Computed values

orthorhombic Y3AlC3 (yttrium aluminum carbide) [Pmma] by r2SCAN meta-GGA => electron–phonon coupling constant λ 0.34, percentage of the electron-phonon coupling constant λ from the three lowest branches 14 %, Tc 0.12 K, anisotropic superconducting transition temperature 0.18 K, Tc^McMillan 0.15 K, Tc (Allen-Dynes) 0.15 K
Co2VAl [Fm-3m] by GGA-PBEsol => EPC constant λ for minority-spin electrons 0.003, electron–phonon transport coupling constant λtr for minority-spin carriers 0.004
C14 Ir2Mg by r2SCAN meta-GGA => electron–phonon coupling constant λ 0.65, percentage of the electron-phonon coupling constant λ from the three lowest branches 21 %, Tc 2.6 K, anisotropic superconducting transition temperature 3.2 K, Tc^McMillan 2.8 K, Tc (Allen-Dynes) 2.9 K
Y2HfN3 [P-3m1] by PBEsol+SOC => electron–phonon coupling constant λ 0.36, percentage of the electron-phonon coupling constant λ from the three lowest branches 15 %, Tc 0.24 K, anisotropic superconducting transition temperature 0.26 K, Tc^McMillan 0.30 K, Tc (Allen-Dynes) 0.30 K